Simulation summary

crystal; symmetry; system; method; remark; result
Cr2MoO9; P4/mmm; P = 10 GPa; AM05; doubtful; DOS within ~0.4 eV of EF 0.441 states/eV per atom
Ti6AlSiC4; P-6m2; -; GGA-PBE; -; DOS within ~0.4 eV of EF 0.326 states/eV per atom
Co4Ge7Si; C2; -; r²SCAN; -; DOS within ~0.4 eV of EF 0.381 states/eV per atom
Bi4TeSe; P-3m1; -; r²SCAN+D3(BJ); -; DOS within ~0.4 eV of EF 0.445 states/eV per atom
Ta2CS; Amm2; +2.4% biaxial strain in the (001) plane, other dimensions held; GGA-PBEsol; doubtful: the average over energy may be far from the value at the Fermi level itself, and can even change the other way; DOS within ~0.4 eV of EF 0.341 states/eV per atom
MgMn4S6; R-3; -; GGA-PBEsol; -; "DOS within ~0.4 eV of EF 0.572 states/eV per atom; degree of spin polarisation around EF -1.47 %; maximum local spin moment 3.154 μ_B"
In6GaTe6Se; R3m; (0001) biaxial strain, ε = +2%; GGA-PBEsol; -; "DOS within ~0.4 eV of EF 0.413 states/eV per atom; direction-averaged in-plane stress σip (positive for tension) 1.164 GPa"
La2Ni8GaCu; P-6m2; -; GGA-PBE; doubtful; DOS within ~0.4 eV of EF 0.795 states/eV per atom
WMo2ReS8; P3m1; (0001) biaxial strain, ε = +1%; PBE+D3(BJ); doubtful: the average over energy may be far from the value at the Fermi level itself, and can even change the other way; DOS within ~0.4 eV of EF 0.261 states/eV per atom
AuSbAsCl; P3m1; at 2 GPa; GGA-PBE; -; DOS within ~0.4 eV of EF 0.452 states/eV per atom
Ga2InB3As6; P3m1; -; r²SCAN+rVV10; -; DOS within ~0.4 eV of EF 0.372 states/eV per atom
Hf2Zr2SnSe10; R-3m; -; LDA; -; DOS within ~0.4 eV of EF 0.338 states/eV per atom